First-principles data

Compound & System & Theory & Remark & Result \\
\hline
amorphous oxide with a metal composition of In:Ga:Zn = 2:3:1 & O atom (bonded to 2 Ga and 1 Zn at 1.83 to 2.05 Å), non-defective cell, melt-quench realization 8 & r²SCAN with semicore states & such values missed their lab check; a learned potential made the glass & quadrupole coupling C_Q of ¹⁷O 4.25 MHz \\
amorphous oxide with a metal composition of In:Ga:Zn = 1:1:2 & O atom (bonded to 4 Zn at 1.92 to 2.02 Å), non-defective cell, melt-quench realization 7 & LAK on r²SCAN geometries & such values missed their lab check; a learned potential made the glass & quadrupole coupling C_Q of ¹⁷O -2.02 MHz \\
a-InGaO (In:Ga = 1:5) & O atom (bonded to 3 Ga at 1.85 to 1.99 Å), non-defective cell, melt-quench realization 5 & LAK on r²SCAN geometries & such values missed their lab check; a learned potential made the glass & quadrupole coupling C_Q of ¹⁷O 5.23 MHz \\
amorphous oxide with a metal composition of In:Ga:Zn = 4:1:1 & O atom (neighbours In at 2.09 Å (which has 6 O), In at 2.13 Å (6 O), In at 2.13 Å (6 O); 2.45 Å from the defect) at an O vacancy holding one H (charge -1; as H on metal; the missing O was bonded to 4 In; nearest metals In at 1.6 Å, In at 2.0 Å, In at 2.3 Å, In at 2.7 Å and In at 3.8 Å) & DFT (r2SCAN) & such values missed their lab check; a learned potential made the glass; it may ionize in a larger cell; metals trap two of the electrons, and in HSE06 such forms are almost never as stable as charge +1 & quadrupole coupling C_Q of ¹⁷O 5.19 MHz; field-gradient asymmetry η 0.31 \\
amorphous oxide with a metal composition of In:Ga:Zn = 1:4:1 & O atom (bonded to 2 In and 1 Ga; 2.46 Å from the defect) at interstitial H (charge -1; as a hydroxyl; nearest metals Zn at 2.4 Å, Ga at 2.5 Å, Zn at 2.6 Å, Ga at 2.6 Å and In at 3.1 Å) & HSE06 on r²SCAN geometries & such values missed their lab check; a learned potential made the glass; metals trap two of the electrons, and in HSE06 such forms are almost never as stable as charge +1; includes a lasting rearrangement of the glass & quadrupole coupling C_Q of ¹⁷O 5.35 MHz \\
a-InZnO (In:Zn = 2:1) & O atom (bonded to 1 In and 3 Zn; 2.82 Å from the defect) at interstitial H (charge -1; as H on metal; nearest metals In at 1.8 Å, In at 2.0 Å, Zn at 2.9 Å, Zn at 3.1 Å and In at 3.4 Å) & LAK on r²SCAN geometries & such values missed their lab check; a learned potential made the glass; usually not the lowest form at this charge & quadrupole coupling C_Q of ¹⁷O 1.66 MHz \\
a-GaZnO (Ga:Zn = 2:1) & O atom (bonded to 1 Ga and 2 Zn; 2.91 Å from the defect) at an O vacancy (charge 0; the missing O was bonded to 2 Ga and 1 Zn; nearest metals Ga at 1.6 Å, Zn at 1.8 Å, Ga at 2.3 Å, Ga at 2.5 Å and Zn at 3.4 Å) & HSE06 on r²SCAN geometries & such values missed their lab check; a learned potential made the glass; the sign means little, as η is near 1 & quadrupole coupling C_Q of ¹⁷O 4.55 MHz \\
amorphous In-Ga-Zn oxide (In:Ga:Zn = 2:1:2) & O atom (bonded to 1 In, 1 Ga and 1 Zn; 3.89 Å from the defect) at an O vacancy (charge 0; the missing O was bonded to 2 In and 2 Ga; nearest metals In at 1.9 Å, Ga at 2.1 Å, Ga at 2.2 Å, In at 2.4 Å and Zn at 2.9 Å) & HSE06 on r²SCAN geometries & such values missed their lab check; a learned potential made the glass; it may ionize in a larger cell & quadrupole coupling C_Q of ¹⁷O 5.99 MHz \\
a-InZnO (In:Zn = 5:1) & O atom (bonded to 4 In at 2.08 to 2.30 Å), non-defective cell, melt-quench realization 5 & r²SCAN with semicore states & such values missed their lab check; a learned potential made the glass & quadrupole coupling C_Q of ¹⁷O 1.59 MHz \\
a-GaZnO (Ga:Zn = 1:5) & O atom (bonded to 3 Zn; 3.97 Å from the defect) at an O vacancy holding two H (charge +2; as one H on metal and a hydroxyl; the missing O was bonded to 2 Ga and 1 Zn; nearest metals Ga at 1.7 Å, Zn at 2.0 Å, Ga at 2.9 Å, Zn at 3.0 Å and Ga at 3.3 Å) & HSE06 on r²SCAN geometries & such values missed their lab check; a learned potential made the glass & quadrupole coupling C_Q of ¹⁷O 5.05 MHz \\
a-GaZnO (Ga:Zn = 5:1) & O atom (bonded to 3 Ga; 3.21 Å from the defect) at an O vacancy with one H 4.0 Å away (charge +1; as H on metal; the missing O was bonded to 3 Ga; the metals nearest to the vacant site are Ga at 1.7 Å, Ga at 2.1 Å, Ga at 2.4 Å, Ga at 3.0 Å and Ga at 3.4 Å) & DFT (r2SCAN) & such values missed their lab check; a learned potential made the glass; includes a lasting rearrangement of the glass & quadrupole coupling C_Q of ¹⁷O 4.38 MHz; field-gradient asymmetry η 0.59 \\
a-InGaO (In:Ga = 1:1) & O atom (bonded to 2 In and 1 Ga; 2.70 Å from the defect) at an O vacancy holding one H (charge +1; as H on metal; the missing O was bonded to 1 In and 2 Ga; nearest metals Ga at 1.9 Å, In at 2.3 Å, Ga at 2.8 Å, In at 3.5 Å and In at 3.6 Å) & LAK on r²SCAN geometries & such values missed their lab check; a learned potential made the glass & quadrupole coupling C_Q of ¹⁷O 5.33 MHz \\
a-GaZnO (Ga:Zn = 1:1) & O atom (bonded to 2 Ga and 1 Zn; 2.86 Å from the defect) at an O vacancy holding one H (charge -1; as H on metal; the missing O was bonded to 2 Ga and 1 Zn; nearest metals Ga at 1.2 Å, Ga at 1.7 Å, Zn at 2.7 Å, Ga at 3.5 Å and Zn at 3.6 Å) & HSE06 on r²SCAN geometries & such values missed their lab check; a learned potential made the glass; metals trap two of the electrons & quadrupole coupling C_Q of ¹⁷O -4.36 MHz \\
amorphous In-Ga-Zn oxide (In:Ga:Zn = 3:2:1) & O atom (bonded to 1 In and 2 Ga at 1.90 to 2.07 Å), defect-free, quenched sample 3 & r²SCAN with semicore states & such values missed their lab check; a learned potential made the glass & quadrupole coupling C_Q of ¹⁷O 4.16 MHz \\
amorphous In-Ga-Zn oxide (In:Ga:Zn = 1:1:4) & O atom (bonded to 1 Ga and 3 Zn; 2.44 Å from the defect) at an O vacancy holding one H (charge +1; as H on metal; the missing O was bonded to 2 In and 2 Zn; nearest metals In at 1.9 Å, Zn at 2.0 Å, Zn at 2.2 Å, In at 3.0 Å and Ga at 3.0 Å) & DFT (r2SCAN) & such values missed their lab check; a learned potential made the glass; the sign means little, as η is near 1 & quadrupole coupling C_Q of ¹⁷O 3.05 MHz; field-gradient asymmetry η 0.92 \\
amorphous oxide with a metal composition of In:Ga:Zn = 2:1:3 & O atom (bonded to 1 In, 1 Ga and 1 Zn; 3.95 Å from the defect) at an O vacancy holding one H (charge -1; as H on metal; the missing O was bonded to 2 In and 2 Zn; nearest metals In at 2.2 Å, In at 2.3 Å, Zn at 2.4 Å, Ga at 2.9 Å and Zn at 3.0 Å) & HSE06 on r²SCAN geometries & such values missed their lab check; a learned potential made the glass; it may ionize in a larger cell; metals trap two of the electrons, and in HSE06 such forms are almost never as stable as charge +1 & quadrupole coupling C_Q of ¹⁷O 4.99 MHz \\